DFT results

compound  space group  case  functional  remark  CBM effective mass [mₑ]
ordered MoS$_{1.5}$Se$_{0.5}$  Pm  -  DFT-LDA  doubtful  0.65
Pb4Zr2HfTiO12  Amm2  -  DFT (PBE)  -  0.32
In<sub>6</sub>AlGaTe<sub>8</sub>  Amm2  -  r2SCAN meta-GGA  -  0.25
Ti4PdPt3SnSi3  R3m  -  rSCAN  -  0.78
CdHgGa2Al2Te8  C2  -  DFT-LDA  doubtful  0.13
GeHgSe$_{2}$  Pmn2$_{1}$  -  DFT (PBEsol)  doubtful: the k-points may have missed a band edge, or a crossing of bands  0.18
ordered In$_{0.5}$Ga$_{0.5}$Se  R3m  -  TPSS  -  0.09
ZrHf2TiO8  C222  -  DFT (PBE)  -  0.95
O$_{4}$S$_{3}$SeTh$_{4}$  I4mm  -  r2SCAN+D3(BJ)  -  0.50
3R-S$_{2}$W  R3m  2D sheet, layer number N = 1  DFT-LDA  doubtful  0.33
HfSnMoS6  -  sheet  AM05  doubtful: the gap is so narrow that the bands may be inverted  0.40
K2Ag2SiGeO6  C2  -  DFT (PBEsol)  -  0.39